Computed values

crystal & symmetry & expt. & functional & remark & result \\
\hline
MoMn4Al & F-43m, #216 & - & r2SCAN & - & Θ_CW -1260 K \\
MnRu & Pnma, #62 & - & r2SCAN & - & Θ_CW -489 K \\
Ag2MnBr5 & Cm, #8 & - & r2SCAN & - & Θ_CW 55 K \\
Eu2IrGa3 & P6_3/mmc, #194 & - & r2SCAN+U & - & Θ_CW 54 K \\
V5CrGa2 & I4/mmm & - & r2SCAN & - & Θ_CW 241 K \\
LuCoSn & Pnma, #62 & Curie-Weiss temperature = 31 K (TiNiSi type) & r2SCAN & - & Θ_CW -105 K \\
Y8Ag2In & C2/m, #12 & - & r2SCAN & - & Θ_CW 66 K \\
InCr3Te3 & P6_3/m, #176 & - & r2SCAN & - & Θ_CW -1320 K \\
Ti3Mn4P4 & Immm & - & r2SCAN & - & Θ_CW 309 K \\
Sc8Cu2Zn & C2/m & - & r2SCAN & - & Θ_CW 78 K \\
VMo2S4 & C2/m, #12 & - & r2SCAN & - & Θ_CW -409 K \\
Zr2Co2Al & Cmmm & - & r2SCAN & - & Θ_CW 66 K; velocity of the slowest spin waves 73 km/s \\
Eu2SiO3Cl2 & I4/m & - & r2SCAN+U & - & Θ_CW 3.7 K \\
SrFeIrAs2 & I-4m2 & - & r2SCAN & - & Θ_CW -825 K \\
SrZnMnSe3 & Cmcm & - & r2SCAN & - & Θ_CW -66 K \\
Ta3CrAl2C2 & P3m1 & - & r2SCAN & - & Θ_CW 271 K \\
Ti3Mn3SiAs2 & P-62m, #189 & - & r2SCAN & - & Θ_CW 201 K \\
LaCoSi & P4/nmm, #129 & - & r2SCAN & With all its spins parallel, the crystal lies 3.3 meV per spin above this order in r2SCAN+rVV10, which is far less than in the model. So its spins don't follow the model, and none of these values can be relied on & Θ_CW -46 K \\
SrCa7Mn6Al2O20 & P1, #1 & - & r2SCAN & - & Θ_CW -225 K \\
La4Ge2Te & I-42d, #122 & - & r2SCAN & - & Θ_CW 136 K \\
Mg4Co7As6 & Im-3m, #229 & - & r2SCAN & - & Θ_CW -109 K \\
YFe2Ga2B & P4/mmm, #123 & - & r2SCAN & With all its spins parallel, the crystal lies 59 meV per spin above this order in r2SCAN, which is far more than in the model. So its spins don't follow the model, and none of these values can be relied on & Θ_CW 67 K \\
Y3Ti2Al9 & Immm, #71 & - & r2SCAN & - & Θ_CW -197 K \\
Nb2FeIn & P4/mmm, #123 & - & r2SCAN & - & Θ_CW -166 K \\
FeSi2 & Fm-3m & - & r2SCAN & - & Θ_CW -25 K \\
MgTi2Co2 & P4/mbm, #127 & - & r2SCAN & The state that began with all its spins parallel has lost its moments, and lies 5.1 meV per spin above this order in r2SCAN, which is far less than parallel spins do in the model. So its spins don't follow the model, and none of these values can be relied on & Θ_CW -65 K \\
NaFe3O5 & Pnnm, #58 & - & r2SCAN & - & Θ_CW -1230 K \\
Nb3V3Pt2 & R32, #155 & - & r2SCAN & - & Θ_CW 37 K \\
ScTi & Amm2, #38 & - & r2SCAN & - & Θ_CW -91 K \\
hexagonal perovskite NaBa3Ru2O9 & - & - & r2SCAN & - & Θ_CW 75 K \\
V6FeNi & Pm-3, #200 & - & r2SCAN & With all its spins parallel, the crystal lies 8.9 meV per spin above this order in r2SCAN, which is far more than in the model. So its spins don't follow the model, and none of these values can be relied on & Θ_CW 97 K \\
YCo2Ga3 & Cmcm, #63 & - & r2SCAN & The state that began with all its spins parallel has lost its moments, and lies 15 meV per spin above this order in r2SCAN, which is far less than parallel spins do in the model. So its spins don't follow the model, and none of these values can be relied on & Θ_CW -267 K \\